Calculated properties

* BaSr2SbN (P4/mmm, no. 123): hybrid DFT (HSE06) calculated least direct gap 0.40 eV, calculated band gap with spin-orbit coupling 0.38 eV, calculated least direct gap with spin-orbit coupling 0.38 eV